Simulation summary

| formula | symmetry | system | functional | remark | result |
|---|---|---|---|---|---|
| initially bare Si0.5Ge0.5(100), with buckled dimers (p(2×2)), after adsorbing 9.8 Cl per nm² | - | removal of one surface atom as SiCl4(g), 1.23 nm² cell | HSE06//r2SCAN+rVV10 | not checked against measurements; a rebuilt layer, which a real surface needn't reach; an upper bound; one random arrangement of the alloy | energy of removal at the most favourable site found, using surface ligands where any are needed 0.47 eV |
| amorphous In-Ga-Zn oxide (In:Ga:Zn = 3:1:2) | - | O atom (bonded to 2 In and 2 Zn; 3.81 Å from the defect) (the lower in shift of 2 such) at an O vacancy (charge +2; the missing O was bonded to 1 In, 1 Ga and 1 Zn; nearest metals Zn at 1.8 Å, Ga at 2.0 Å, In at 2.6 Å, In at 3.3 Å and In at 3.4 Å) | r²SCAN | not checked against measurements; a learned potential made the glass; the structure isn't a minimum in HSE06; without the cell's charged background, about 0.2 eV higher per unit of positive charge; with the core hole its sign may differ | ΔEB(O 1s, initial state) with respect to the pristine-film O average -0.06 eV; initial-state ΔBE(O 1s) vs. the same atom without the defect -0.01 eV |
| H2 adsorbed on Al-terminated Ni2Al3(10-11) | - | - | rev-vdW-DF2 | - | length of the H–H bond in the adsorbed state 0.75 Å |
| amorphous In-Ga-Zn oxide (In:Ga:Zn = 1:2:1) | - | Zn atom (bonded to 4 O; 3.18 Å from the defect) at an O vacancy holding one H (charge -1; as H on metal; the missing O was bonded to 1 In, 1 Ga and 1 Zn; nearest metals In at 1.6 Å, Zn at 1.9 Å, Ga at 2.1 Å, Ga at 3.1 Å and Ga at 3.3 Å) | r²SCAN | not checked against measurements; a learned potential made the glass; it may ionize in a larger cell; metals trap two of the electrons, and in HSE06 such forms are almost never as stable as charge +1; includes a lasting rearrangement of the glass; without the cell's charged background, about 0.2 eV higher per unit of positive charge; with the core hole its sign may differ | ΔEB(Zn 1s, initial state) with respect to the pristine-film Zn average 0.69 eV; initial-state ΔBE(Zn 1s) vs. the same atom without the defect 0.37 eV |
| 4H-SiC | P63mc | Sc on Si's site next to Si on C's site, 4H polytype, charge +3, Cs symmetry | r²SCAN | - | mean Si–C distance (defect Si to 3 C neighbours) 1.862 Å; net μ_spin 0 μB |
| transition state in the aqueous cleavage of the Si-Si bond of SiH2(OH)-SiH3 (a cluster model of silicon) by water (helped by H3PO4) | - | 3 further explicit waters, etchant at 1 mol/L, direct path with no adduct; at this point: Si-O forms, Si-Si breaks and 3 H transfers | ωB97M-V/SMD//B3LYP-D4 | - | WBI of the Si–Si bond to the leaving group 0.32; partial charge on the central Si from IAO population analysis 1.26 e; partial charge on the leaving silicon from intrinsic atomic orbital analysis -0.21 e; Wiberg bond order (WBO) of the forming silicon–oxygen bond 0.65 |
| wurtzite AlN | P63mc | Ca on Al's site next to Ga on Al's site, charge 0, spin 1/2, about C1 symmetry, nucleus: Ga with 4 N at 1.91 to 1.95 Å, part of the defect, 1.95 Å from the atom with the most spin | PBEsol on HSE06 geometries | the isotropic part lacks core polarization | ⁶⁹Ga isotropic hyperfine coupling -67.3 MHz; ⁶⁹Ga anisotropic hyperfine parameter b (A∥ = a + 2b) 3.32 MHz |
| clean GaN(10-10) surface | - | O atom (bonded to H and C; donating an H bond to N) of intact adsorbed hexafluoroacetylacetone (enol), coverage 1.01 per nm² | PBEsol ΔSCF on r2SCAN+rVV10 geometries | not checked against measurements; at best metastable, as a reacted form is lower | core-level O 1s binding-energy shift relative to O bonded to H and C in gaseous Hhfac -3.82 eV |
| amorphous HfO2 surface at a coverage of 6.7 F atoms per nm² | - | surface Hf atom (bonded to 5 O and F, and to C of the adsorbate; 3.3 Å below the adsorbate-free surface's top heavy atom) beside intact adsorbed InMe3, coverage 0.84 per nm² | PBEsol ΔSCF on r2SCAN+rVV10 geometries | its lab check passed, but had no case like this; one small patch, and a learned potential made the glass; the surface is metastable, as it has a lower form; its calibration, in a metal, may not carry over; less sure for a transition metal in a compound | EB(Hf 4f7/2) (adsorbate-free surface E_vac = 0, calibrated to one experimental line) 22.23 eV |
| amorphous oxide with a metal composition of In:Ga:Zn = 4:1:1 | - | Ga atom (neighbours O at 1.82, 1.86 and 1.86 Å; H at 1.65 Å; nearest metal In at 3.14 Å; 1.65 Å from the defect) at an O vacancy holding one H (charge +1; as H on metal; the missing O was bonded to 2 In, 1 Ga and 1 Zn; nearest metals Ga at 1.9 Å, In at 2.3 Å, Zn at 2.5 Å, In at 2.7 Å and In at 3.9 Å) | LAK ΔSCF on r2SCAN geometries | not checked against measurements; a learned potential made the glass; without the cell's charged background, about 0.2 eV higher per unit of positive charge | Ga 2p core-level binding energy shift relative to the Ga average in the defect-free film 0.26 eV |
| amorphous In-Ga-Zn oxide (In:Ga:Zn = 1:1:2) | - | O atom (bonded to 1 In, 2 Ga and 1 Zn; to 2 Ga and 1 Zn without the defect; 2.40 Å from the defect) at interstitial H (charge -1; as H on metal; nearest metals Ga at 1.7 Å, Zn at 1.8 Å, Zn at 2.3 Å, Ga at 2.4 Å and Ga at 3.5 Å) | r²SCAN | not checked against measurements; a learned potential made the glass; usually not the lowest form at this charge; without the cell's charged background, about 0.2 eV higher per unit of positive charge; with the core hole its sign may differ | ΔEB(O 1s, initial state) with respect to the pristine-film O average -0.10 eV; initial-state ΔBE(O 1s) vs. the same atom without the defect -0.31 eV |
| OH-terminated α-cristobalite SiO2(101) with 4.9 OH nm⁻² as single silanols | - | reaction O-WF4(OH)* + H2O → O-WF3(OH)2* + HF (co-reactant's ligand exchange; following O-H* + WF6 → O-WF5* + HF and then O-WF5* + H2O → O-WF4(OH)* + HF; the grafted W is bonded to one O of the surface), 1.63 nm² cell | transition-state theory on rev-vdW-DF2//r2SCAN+rVV10 | r2SCAN+rVV10 missed its lab check on barriers | common logarithm of the reaction rate in s⁻¹ per open site under 1 Torr of reactant gas at 100 °C -4.7; common logarithm of the reaction rate in s⁻¹ per open site under 1 Torr of reactant gas at 200 °C -3.4; common logarithm of the reaction rate in s⁻¹ per open site under 1 Torr of reactant gas at 300 °C -2.6; common logarithm of the reaction rate in s⁻¹ per open site under 1 Torr of reactant gas at 400 °C -2.0; common logarithm of the rate coefficient in s⁻¹ for reaction from the adsorbed state at T = 100 °C -3.6; common logarithm of the rate coefficient in s⁻¹ for reaction from the adsorbed state at T = 200 °C -0.1 |